Relaxed structures from a DFT study of randomly placed Cl atoms on Al sites in Al3Sc (Pm-3m); 2.9 per 100 lattice sites, or 4% of the Al sites

They can include metastable forms, forms that only their symmetry keeps from distorting, and reference structures, such as a clean host or a free molecule. Many lattices were held, and may come from another functional. Learned potentials proposed many of the starting structures, and made any amorphous part.

A periodic cell (150 Al, 6 Cl and 52 Sc atoms), relaxed in PBEsol with the lattice free:
208
Lattice="0.0016 8.1533 -12.3146 0.0077 12.2591 8.2293 16.3267 0.0081 0.0032" pbc="T T T"
Sc 0.016 8.151 -12.298
Sc 4.091 8.157 -12.297
Sc 8.149 8.166 -12.303
Al 2.055 8.131 -10.252
Al 14.287 8.147 -10.265
Al 6.128 8.165 -10.26
Al 10.193 8.168 -10.263
Al 0.009 10.202 -10.273
Al 4.083 10.208 -10.266
Al 8.159 10.205 -10.265
Al 12.241 10.212 -10.267
Al 2.063 6.127 -8.17
Al 6.132 6.114 -8.209
Al 10.203 6.109 -8.214
Al 14.292 6.112 -8.199
Sc 0.003 8.144 -8.222
Sc 4.1 8.17 -8.21
Sc 8.16 8.152 -8.222
Sc 12.241 8.154 -8.221
Al 2.046 10.197 -8.231
Al 6.124 10.203 -8.218
Al 10.197 10.196 -8.225
Al 14.285 10.197 -8.241
Sc 4.087 12.242 -8.231
Sc 8.15 12.23 -8.217
Sc 12.236 12.24 -8.234
Sc 16.325 12.249 -8.237
Al 10.184 14.259 -8.193
Al 0.014 6.112 -6.163
Al 4.095 6.115 -6.157
Al 8.168 6.118 -6.161
Al 12.246 6.108 -6.167
Al 10.199 8.148 -6.187
Al 2.056 8.181 -6.173
Al 6.135 8.159 -6.168
Al 14.286 8.159 -6.18
Al 0.005 10.18 -6.214
Al 4.102 10.209 -6.173
Al 8.16 10.198 -6.187
Al 12.237 10.189 -6.196
Al 2.053 12.192 -6.243
Al 6.122 12.244 -6.167
Al 10.189 12.241 -6.182
Al 14.263 12.21 -6.211
Al 4.082 14.298 -6.192
Al 8.158 14.283 -6.153
Al 12.22 14.272 -6.172
Al 16.33 14.279 -6.219
Al 14.296 4.077 -6.147
Al 2.051 16.279 -6.135
Al 6.12 16.335 -6.143
Al 10.193 16.316 -6.134
Al 14.293 16.253 -6.038
Al 10.162 10.199 -4.198
Al 14.266 10.192 -4.15
Sc 0.015 12.221 -4.207
Al 14.219 14.239 -4.236
Sc 0.012 4.052 -4.116
Sc 4.096 4.076 -4.101
Sc 8.151 4.097 -4.096
Sc 12.242 4.081 -4.094
Al 2.055 6.102 -4.138
Al 6.13 6.121 -4.1
Al 10.198 6.118 -4.105
Al 14.296 6.092 -4.134
Sc 12.228 8.136 -4.147
Sc 0.013 8.169 -4.141
Sc 4.107 8.164 -4.123
Sc 8.17 8.152 -4.129
Al 2.068 10.222 -4.123
Al 6.167 10.206 -4.139
Sc 12.215 12.243 -4.145
Sc 4.08 12.292 -4.115
Sc 8.16 12.257 -4.125
Al 6.11 14.293 -4.087
Al 10.189 14.292 -4.088
Sc 4.119 16.321 -4.07
Sc 8.152 16.329 -4.085
Sc 12.236 16.339 -4.095
Al 2.079 18.329 -4.065
Al 6.133 18.377 -4.079
Al 10.182 18.381 -4.053
Al 14.3 18.38 -4.116
Sc 0.046 16.241 -4.043
Cl 1.911 13.946 -3.62
Al 12.155 10.198 -2.281
Al 14.3 8.038 -2.176
Al 2.052 8.066 -2.175
Al 4.241 10.215 -2.186
Al 16.273 10.256 -2.203
Al 14.274 12.342 -2.198
Al 2.053 4.105 -2.055
Al 14.294 4.097 -2.051
Al 0.017 6.119 -2.084
Al 4.104 6.133 -2.056
Al 8.153 6.133 -2.053
Al 12.241 6.118 -2.072
Al 6.15 8.159 -2.051
Al 10.193 8.154 -2.08
Al 10.199 12.263 -2.082
Al 12.269 14.316 -2.064
Al 4.082 2.047 -2.038
Al 0.03 2.055 -2.037
Al 8.151 2.055 -2.038
Al 12.225 2.078 -2.019
Al 6.123 4.096 -2.045
Al 10.195 4.107 -2.043
Al 8.221 10.206 -2.048
Al 2.066 12.216 -2.012
Al 6.176 12.248 -2.03
Al 8.163 14.288 -2.031
Al 6.159 16.336 -2.011
Al 10.208 16.323 -2.037
Al 14.176 16.478 -2.043
Al 4.136 18.388 -2.011
Al 8.165 18.373 -2.027
Al 12.215 18.405 -2.037
Al 16.329 18.369 -2.026
Al 4.236 14.288 -1.931
Cl 15.939 14.672 -1.936
Al 2.155 16.486 -1.948
Cl 13.799 10.233 -0.357
Cl 2.279 10.272 -0.4
Sc 12.23 0.027 0.012
Al 2.05 2.059 0.004
Al 6.118 2.056 0.003
Al 10.191 2.068 0.009
Al 14.289 2.088 0.037
Sc 0.012 4.116 -0.007
Sc 4.081 4.106 -0.003
Sc 8.157 4.103 0.007
Sc 12.24 4.13 0.007
Al 6.115 6.139 0.003
Al 2.048 6.185 -0.006
Al 10.187 6.162 0.004
Al 14.315 6.18 -0.006
Sc 12.248 8.138 -0.027
Sc 4.072 8.234 -0.003
Sc 8.155 8.157 0.02
Sc 0.032 8.265 -0.043
Al 6.174 10.208 0.017
Sc 4.119 12.2 0.041
Sc 16.324 12.173 0.043
Sc 8.192 12.251 0.041
Sc 12.275 12.307 -0.022
Al 6.169 14.289 0.044
Al 10.21 14.271 0.007
Sc 0.032 16.315 0.031
Sc 4.109 16.319 0.041
Sc 8.194 16.333 0.031
Sc 12.255 16.321 0.028
Al 2.091 14.227 0.061
Al 14.221 14.26 0.168
Cl 10.805 10.245 0.471
Al 2.044 4.114 2.036
Al 6.113 4.097 2.047
Al 14.29 4.12 2.046
Al 0.021 6.155 2.041
Al 4.077 6.151 2.045
Al 14.307 8.1 2.036
Al 10.193 4.095 2.055
Al 8.142 6.118 2.072
Al 12.239 6.131 2.057
Al 2.024 8.163 2.098
Al 6.118 8.158 2.073
Al 0.026 10.203 2.071
Al 4.124 10.216 2.15
Al 8.131 10.205 2.117
Al 2.039 12.263 2.145
Al 6.141 12.266 2.098
Al 14.291 12.312 2.107
Al 0.03 14.264 2.07
Al 4.096 14.275 2.092
Al 8.165 14.313 2.099
Al 12.239 14.3 2.116
Al 2.067 16.313 2.081
Al 6.136 16.33 2.077
Al 10.21 16.325 2.087
Al 10.187 8.047 2.157
Al 10.212 12.4 2.191
Al 12.362 10.226 2.253
Al 2.042 6.142 4.066
Al 6.112 6.137 4.113
Al 14.283 6.152 4.1
Sc 4.071 8.18 4.126
Sc 8.172 8.172 4.135
Sc 12.26 8.167 4.14
Sc 16.288 8.211 4.141
Al 6.127 10.212 4.146
Al 10.235 10.216 4.124
Sc 8.177 12.259 4.148
Al 2.058 14.29 4.13
Al 6.131 14.299 4.137
Al 14.294 14.291 4.129
Al 2.004 10.207 4.154
Sc 16.302 12.239 4.182
Sc 4.085 12.253 4.167
Sc 12.263 12.273 4.197
Al 10.194 14.333 4.171
Cl 14.27 10.188 4.473
Al 4.075 10.208 6.204
Al 8.177 10.22 6.195
Al 2.058 12.27 6.207
Al 6.127 12.261 6.194
Al 10.194 12.286 6.207
Al 0.126 10.199 6.31
Al 12.131 10.232 6.286
Al 14.293 12.397 6.303

A periodic cell (150 Al, 6 Cl and 52 Sc atoms), relaxed in PBEsol with the lattice free:
208
Lattice="-12.266 -8.227 -4.0849 -8.1696 4.1014 12.2555 -4.0769 12.3234 -8.1714" pbc="T T T"
Al -14.305 4.117 -10.242
Al -12.312 6.062 -10.232
Al -14.288 2.135 -8.323
Sc -16.38 4.104 -8.163
Sc -12.262 4.076 -8.194
Al -14.288 6.141 -8.179
Sc -12.196 8.19 -8.229
Sc -8.226 8.212 -8.232
Al -6.145 10.27 -8.154
Al -10.215 6.066 -8.117
Al -10.215 8.218 -6.167
Al -6.135 8.203 -6.154
Al -12.271 -2.092 -6.134
Al -10.266 -0.011 -6.13
Cl -14.571 0.378 -6.101
Al -16.366 2.062 -6.129
Al -12.185 2.108 -6.143
Al -8.193 2.058 -6.135
Cl -18.152 3.823 -6.119
Al -14.314 4.085 -6.132
Al -10.207 4.096 -6.13
Al -12.28 6.137 -6.143
Al -16.252 6.213 -6.141
Al -8.151 6.159 -6.14
Al -14.271 8.183 -6.145
Al -8.183 10.261 -6.144
Al -4.104 10.266 -6.131
Al -6.139 12.326 -6.096
Al -6.14 10.17 -4.202
Sc -12.255 -4.134 -4.083
Al -14.299 -2.126 -4.078
Al -10.229 -2.065 -4.094
Sc -16.329 -0.038 -4.117
Sc -12.279 -0.009 -4.094
Sc -8.195 0.012 -4.099
Al -10.216 2.055 -4.068
Al -6.137 2.061 -4.086
Sc -16.35 4.108 -4.087
Sc -12.259 4.101 -4.084
Sc -8.164 4.111 -4.094
Sc -4.084 4.088 -4.087
Al -14.28 6.148 -4.082
Al -18.306 6.202 -4.122
Al -10.207 6.152 -4.107
Al -6.12 6.151 -4.093
Sc -16.312 8.204 -4.094
Sc -12.236 8.19 -4.104
Sc -8.166 8.196 -4.107
Sc -4.052 8.198 -4.06
Al -14.274 10.213 -4.078
Al -10.21 10.263 -4.107
Sc -8.16 12.327 -4.063
Al -18.402 1.943 -3.984
Al -14.293 2.141 -3.931
Al -14.301 -0.049 -2.092
Al -6.142 0.002 -2.051
Al -8.159 2.069 -2.058
Al -18.31 4.021 -2.059
Al -10.204 4.131 -2.065
Cl -20.465 6.115 -2.078
Al -14.274 8.208 -2.052
Al -10.207 8.203 -2.052
Al -18.298 8.255 -2.059
Al -12.227 10.252 -2.054
Al -12.25 -6.17 -2.041
Al -14.301 -4.117 -2.041
Al -10.185 -4.118 -2.046
Cl -6.129 -4.052 -2.033
Al -16.348 -2.076 -2.043
Al -12.249 -2.07 -2.047
Al -8.237 -1.968 -2.045
Al -10.226 0.003 -2.021
Al -16.358 2.018 -2.041
Al -4.099 2.049 -2.037
Al -12.237 2.054 -2.048
Al -14.282 4.13 -1.994
Al -6.13 4.101 -2.044
Al -2.04 4.075 -2.038
Al -4.128 6.083 -2.044
Al -16.323 6.153 -2.043
Al -12.239 6.159 -2.045
Al -8.152 6.156 -2.047
Al -6.116 8.206 -2.048
Al -8.224 10.196 -2.045
Al -16.32 10.261 -2.047
Al -10.167 12.301 -2.036
Al -14.305 1.938 -0.151
Al -10.206 2.156 -0.127
Sc -20.421 8.146 -0.065
Al -10.293 14.373 -0.057
Al -14.312 -6.114 -0.012
Sc -16.349 -4.11 0.018
Sc -12.242 -4.121 -0.016
Al -14.294 -2.071 -0.005
Al -10.207 -2.11 -0.011
Sc -16.331 -0.032 -0.003
Sc -12.241 -0.016 0.004
Sc -8.2 0.02 0.018
Sc -4.105 0.014 0.021
Sc -0.025 0.005 0.016
Al -18.386 2.021 0
Al -2.049 2.048 0.011
Al -6.131 2.067 -0.014
Sc -20.421 4.107 -0.023
Sc -16.313 4.088 0.008
Sc -12.269 4.118 0.03
Sc -8.181 4.115 0.006
Sc -4.08 4.094 0.005
Al -18.292 6.133 0.046
Al -6.126 6.15 0.009
Al -14.283 6.204 -0.011
Al -10.206 6.168 -0.008
Sc -16.316 8.209 -0.001
Sc -12.246 8.215 -0.004
Sc -8.159 8.215 0.004
Al -18.375 10.176 -0.038
Al -14.286 10.269 -0.018
Al -10.217 10.255 0.001
Sc -12.259 12.318 -0.012
Al -6.146 -1.962 0.056
Al -22.556 6.137 0.084
Sc -8.177 12.342 0.053
Al -14.302 -4.089 2.044
Al -16.323 -2.067 2.048
Al -12.304 -2.119 2.04
Al -8.178 -2.091 2.036
Al -18.394 -0.033 2.049
Al -14.276 -0.012 2.049
Cl -10.42 0.353 2.037
Al -20.41 2.021 2.048
Al -12.254 2.035 2.046
Al -18.336 4.068 2.033
Al -10.231 4.105 2.048
Al -6.118 4.121 2.047
Al -20.399 6.137 1.988
Al -12.201 6.225 2.045
Al -8.182 6.17 2.047
Al -18.371 8.186 2.031
Al -14.284 8.23 2.04
Al -10.209 8.227 2.048
Al -16.273 10.196 2.031
Al -12.272 10.263 2.042
Al -14.328 12.33 2.035
Al -12.27 14.371 2.049
Al -16.368 -6.145 2.081
Al -6.172 0.009 2.055
Al -16.425 1.952 2.051
Al -8.092 2.134 2.052
Al -4.114 2.063 2.06
Cl -14.074 3.7 2.056
Al -22.468 4.067 2.068
Al -16.325 6.166 2.052
Al -6.125 8.199 2.062
Al -8.179 10.277 2.064
Al -10.303 12.242 2.06
Sc -16.352 -4.147 4.122
Al -18.391 -2.071 4.078
Al -14.291 -2.066 4.087
Sc -20.442 -0.045 4.088
Sc -16.337 -0.034 4.106
Sc -12.228 -0.017 4.088
Sc -8.172 -0.004 4.082
Al -18.4 2.022 4.097
Al -6.122 2.057 4.114
Sc -20.423 4.089 4.065
Sc -16.342 4.088 4.085
Sc -12.286 4.12 4.069
Sc -8.178 4.12 4.086
Al -18.369 6.139 4.057
Al -14.305 6.201 4.096
Al -10.216 6.167 4.09
Al -6.12 6.158 4.094
Sc -16.326 8.217 4.086
Sc -12.252 8.221 4.092
Sc -8.171 8.208 4.093
Al -14.295 10.271 4.084
Al -10.211 10.258 4.104
Sc -12.268 12.315 4.091
Al -14.315 1.935 4.249
Al -10.205 2.147 4.209
Al -18.483 -4.055 6.129
Al -20.45 -2.072 6.135
Al -16.35 -2.099 6.13
Al -18.396 -0.016 6.134
Al -10.204 -0.007 6.103
Al -16.391 2.027 6.145
Al -12.243 2.047 6.15
Al -8.164 2.058 6.133
Al -14.314 4.115 6.097
Al -6.125 4.113 6.134
Al -12.251 6.159 6.126
Al -8.177 6.155 6.132
Al -14.298 8.206 6.128
Al -10.207 8.217 6.134
Al -12.259 10.258 6.133
Al -14.302 -0.049 6.182
Al -10.215 4.117 6.151
Al -14.31 2.129 8.081
Al -18.391 -2.075 8.164
Sc -16.314 -0.032 8.211
Sc -12.286 -0.008 8.199
Al -10.224 2.055 8.157
Sc -12.27 4.114 8.164
Sc -8.175 4.109 8.18
Al -10.219 6.145 8.182
Al -10.197 10.214 8.166
Al -12.199 2.14 10.212
Al -10.221 4.108 10.222

A periodic cell (150 Al, 6 Cl and 52 Sc atoms), relaxed in PBEsol with the lattice free:
208
Lattice="-4.1032 12.2322 0.0065 0.0053 -0.0068 -16.3915 -16.4163 -4.0786 0.0035" pbc="T T T"
Sc -12.348 -0.003 -16.358
Sc -8.196 0.081 -16.387
Al -2.048 2.024 -16.381
Al -18.476 6.109 -16.376
Al -14.365 6.143 -16.371
Al -10.267 6.111 -16.369
Al -2.098 6.124 -16.384
Sc -8.198 8.108 -16.382
Sc -12.299 8.187 -16.371
Al -14.439 -2.071 -16.298
Al -10.182 -2.039 -16.278
Al -10.367 2.05 -16.267
Sc -8.206 3.983 -16.326
Al -14.309 2.058 -16.246
Al -12.312 -2.051 -14.364
Al -6.044 -0.117 -14.36
Al -14.404 -0.028 -14.366
Al -16.471 2.039 -14.438
Al -14.384 4.161 -14.388
Al -16.44 -2.047 -14.329
Al -8.196 -1.996 -14.335
Al -10.316 -0.021 -14.326
Al -2.042 -0.003 -14.339
Al -4.117 2.032 -14.345
Al -12.306 2.057 -14.338
Al -18.469 4.099 -14.336
Al -10.344 4.131 -14.315
Al -2.047 4.053 -14.347
Al -6.031 4.187 -14.343
Al -16.44 6.117 -14.325
Al -12.307 6.135 -14.326
Al -8.206 6.07 -14.331
Al -4.06 6.135 -14.341
Al -18.487 8.129 -14.325
Al -6.14 8.115 -14.335
Al -14.365 8.151 -14.324
Al -10.248 8.158 -14.332
Al -8.172 10.152 -14.338
Al -4.103 10.183 -14.33
Cl -7.823 2.09 -14.126
Al -14.392 -2.016 -12.298
Al -10.257 -2.035 -12.292
Sc -16.404 0.039 -12.289
Sc -12.364 0.005 -12.295
Sc -4.08 -0.007 -12.292
Sc -0.011 -0.003 -12.285
Sc -8.208 0.059 -12.334
Al -18.45 2.041 -12.29
Al -10.373 2.049 -12.26
Al -2.047 2.037 -12.292
Sc -16.39 4.029 -12.286
Sc -8.211 4.035 -12.318
Sc -12.373 4.071 -12.258
Sc -4.08 4.08 -12.28
Al -18.47 6.112 -12.282
Al -14.383 6.096 -12.301
Al -10.256 6.108 -12.273
Al -6.141 6.108 -12.265
Sc -8.189 8.126 -12.293
Sc -16.432 8.157 -12.297
Sc -12.3 8.161 -12.287
Sc -4.094 8.152 -12.278
Al -10.225 10.187 -12.288
Al -6.147 10.178 -12.284
Al -6.024 2.043 -12.163
Cl -14.417 2.161 -12.002
Al -12.366 -2.046 -10.313
Al -10.258 0.02 -10.313
Al -14.373 8.063 -10.326
Al -12.214 10.21 -10.335
Al -16.429 -2.046 -10.238
Al -14.382 -0.076 -10.155
Al -6.139 0 -10.244
Al -2.049 -0.011 -10.241
Al -8.202 2.035 -10.247
Al -4.063 2.031 -10.216
Al -18.48 4.091 -10.231
Al -10.25 4.089 -10.244
Al -6.148 4.085 -10.234
Al -2.058 4.062 -10.231
Al -16.463 6.121 -10.237
Al -12.277 6.131 -10.239
Al -8.197 6.105 -10.239
Al -4.092 6.112 -10.231
Al -18.476 8.148 -10.233
Al -10.24 8.14 -10.246
Al -6.154 8.146 -10.237
Al -8.206 10.18 -10.242
Al -4.101 10.187 -10.237
Al -16.534 2.036 -10.129
Al -12.232 2.034 -10.144
Al -14.377 4.209 -10.133
Cl -10.142 -2.18 -8.221
Al -14.351 -2.061 -8.178
Sc -16.422 -0.004 -8.177
Sc -12.307 -0.034 -8.195
Sc -8.211 -0.035 -8.203
Sc -4.097 -0.011 -8.194
Al -10.242 1.998 -8.189
Al -6.144 2.032 -8.206
Al -2.047 2.03 -8.194
Al -14.377 2.053 -8.202
Sc -16.431 4.088 -8.18
Sc -12.306 4.096 -8.212
Sc -8.197 4.06 -8.193
Sc -4.104 4.073 -8.185
Al -18.475 6.114 -8.192
Al -10.245 6.114 -8.2
Al -6.159 6.109 -8.191
Al -2.08 6.117 -8.165
Al -14.368 6.164 -8.171
Sc -8.212 8.149 -8.19
Sc -4.12 8.15 -8.191
Sc -16.391 8.19 -8.179
Sc -12.314 8.185 -8.206
Al -10.265 10.187 -8.198
Al -6.162 10.182 -8.192
Sc -4.107 12.215 -8.195
Al -16.416 -2.056 -6.154
Al -14.381 0.009 -6.16
Al -6.13 -0.001 -6.155
Al -2.049 -0.014 -6.153
Al -4.098 2.032 -6.151
Al -12.342 2.059 -6.214
Al -14.365 4.11 -6.168
Al -10.255 4.088 -6.165
Al -12.292 6.126 -6.154
Al -12.375 -2.053 -6.065
Al -10.259 0.045 -6.121
Al -16.42 2.046 -6.113
Al -8.181 2.034 -6.145
Al -18.485 4.087 -6.139
Al -6.154 4.075 -6.145
Al -2.057 4.071 -6.143
Al -16.438 6.111 -6.15
Al -8.201 6.101 -6.145
Al -4.111 6.115 -6.141
Al -18.481 8.117 -6.146
Al -14.36 8.057 -6.071
Al -10.245 8.132 -6.145
Al -6.165 8.141 -6.143
Al -12.194 10.188 -6.082
Al -8.21 10.178 -6.141
Al -4.109 10.181 -6.146
Al -10.389 2.054 -4.252
Al -14.441 -2.065 -4.176
Al -10.187 -2.048 -4.224
Al -14.276 2.064 -4.248
Sc -16.438 0.013 -4.082
Sc -12.321 -0.002 -4.141
Sc -8.184 0.014 -4.105
Sc -4.076 -0.022 -4.112
Al -6.083 2.032 -4.134
Al -2.053 2.03 -4.117
Sc -8.218 4.034 -4.077
Sc -16.422 4.081 -4.085
Sc -12.312 4.088 -4.105
Sc -4.099 4.075 -4.11
Al -18.48 6.104 -4.098
Al -14.361 6.114 -4.101
Al -10.255 6.113 -4.1
Al -6.171 6.091 -4.093
Al -2.101 6.125 -4.112
Sc -16.419 8.134 -4.089
Sc -8.204 8.123 -4.087
Sc -4.127 8.15 -4.097
Sc -12.291 8.171 -4.088
Al -10.224 10.184 -4.089
Al -6.16 10.173 -4.094
Sc -4.126 12.217 -4.1
Cl -8.628 1.856 -2.288
Al -16.433 -2.054 -2.053
Al -14.313 -0.066 -2.062
Al -6.083 -0.063 -2.054
Al -2.051 -0.003 -2.052
Cl -16.003 1.708 -2.059
Al -12.327 2.032 -2.055
Al -4.065 2.025 -2.062
Al -2.119 4.029 -2.057
Al -14.313 4.157 -2.056
Al -4.144 6.117 -2.054
Al -8.205 -2.002 -2.039
Cl -12.197 -1.675 -2.026
Al -10.296 -0.009 -2.045
Al -18.496 4.061 -2.047
Al -6.138 4.08 -2.046
Al -10.346 4.167 -2.015
Al -8.211 6.048 -2.025
Al -16.422 6.124 -2.046
Al -12.317 6.156 -2.039
Al -18.509 8.147 -2.049
Al -14.321 8.148 -2.039
Al -6.168 8.126 -2.045
Al -10.248 8.153 -2.036
Al -8.199 10.166 -2.041
Al -4.1 10.182 -2.049
Al -6.041 2.028 -0.112
Sc -16.44 0.008 -0.037
Sc -4.073 -0.02 0.001
Sc -16.432 4.105 -0.017
Sc -12.35 4.094 -0.003
Sc -4.097 4.078 -0.003
Al -6.16 6.099 -0.014
Sc -16.429 8.149 0.003
Sc -4.126 8.162 -0.002
Al -10.24 10.19 -0.008
Al -6.156 10.177 0.005
Sc -4.12 12.219 0.007
